Task: estimate the PBEsol result for CoIn2 [Fm-3m] (on the lattice of PdIn2).
Answer: bulk modulus 51 GPa

Task: estimate the PET-OMat-S (machine-learned potential) result for Co4Ag3 [I4/mmm].
Answer: bulk modulus 121 GPa

Task: estimate the PET-OMat-S (machine-learned potential) result for TlGeP [P3m1].
Answer: bulk modulus 46 GPa

Task: estimate the PBEsol result for Y4PtNi3 [I4/mmm].
Answer: bulk modulus 100 GPa

Q: What does MACE-MPA-0 (machine-learned potential) give for Co3PtNi2 [P3m1]?
A: The bulk modulus is 205 GPa.

Task: estimate the MEAM (force field) result for CrNi5 [P4/mmm].
Answer: bulk modulus 185 GPa

Q: What does HSE06 give for MnTiSb2 [P-3m1]?
A: The bulk modulus is 69 GPa.

Q: What does MACE-MPA-0 (machine-learned potential) give for GdAgOTe [P4/nmm]?
A: The bulk modulus is 61 GPa.

Task: estimate the PBEsol result for NbMnNiAl [F-43m].
Answer: bulk modulus 205 GPa

Task: estimate the MACE-MPA-0 (machine-learned potential) result for CrMnAl [I4mm].
Answer: bulk modulus 150 GPa

Q: What does MACE-MPA-0 (machine-learned potential) give for HfZr2TiN4 [C2]?
A: The bulk modulus is 263 GPa.

Q: What does PBEsol give for TiIr5 [F-43m] (constrained to the TiCo5 lattice)?
A: The bulk modulus is 997 GPa.

Q: What does MACE-MPA-0 (machine-learned potential) give for Mo7Co6 [R-3m]?
A: The bulk modulus is 227 GPa.

Task: estimate the PET-OMAD-S (machine-learned potential) result for In3P2Sb [P31m].
Answer: bulk modulus 54 GPa

Task: estimate the CHGNet 0.3.0 (machine-learned potential) result for Pd3Au [Cmmm].
Answer: bulk modulus 150 GPa

Task: estimate the PET-OMat-S (machine-learned potential) result for Zn2N [P42/mnm].
Answer: bulk modulus 99 GPa